First-principles data

[PET-OMat-S+D3(BJ) (machine-learned potential)] tetragonal AlAsO4 (space group I4_1md): Debye temperature ΘD from the average sound velocity = 733.7 K
[GGA-PBEsol] trigonal Cd2F6Sr (space group P-31m): Debye temperature ΘD from the average sound velocity = 261.3 K
[GGA-PBEsol] tetragonal AgCu2Ir (space group P4/mmm): Debye temperature ΘD from the average sound velocity = 306.5 K
[SevenNet-0 (machine-learned potential)] Li2BiAsO6 (space group C2): Debye temperature ΘD from the average sound velocity = 336.6 K
[GGA-PBEsol] monoclinic Ga2In3Sb5 (space group Cm): Debye temperature ΘD from the average sound velocity = 214.4 K
[HSE06 hybrid DFT] rhombohedral EuGe2Ir (space group R-3m): Debye temperature ΘD from the average sound velocity = 228.6 K
[GGA-PBEsol] TiTa4Mo (space group C2/m): Debye temperature ΘD from the average sound velocity = 277.8 K
[GGA-PBEsol] tetragonal GeNi2Pd (space group P4/mmm): Debye temperature ΘD from the average sound velocity = 416.2 K
[GGA-PBEsol] La2AgMg (space group Amm2): Debye temperature ΘD from the average sound velocity = 174.7 K
[GGA-PBEsol] orthorhombic Co3Ga2Ge2 (space group Immm): Debye temperature ΘD from the average sound velocity = 416.0 K
[GGA-PBEsol] BaAgZn2 (space group R-3m): Debye temperature ΘD from the average sound velocity = 174.2 K
[PBEsol+D3] Mg2CdHgTe4 (space group I-4): Debye temperature ΘD from the average sound velocity = 148.6 K